DFT results

r2SCAN meta-GGA predicts that TaTiSi2 (space group Pmc21, orthorhombic) (2:2 superlattice) has a mean Ta–neighbor distance (7 nearest neighbors) of 2.631 Å.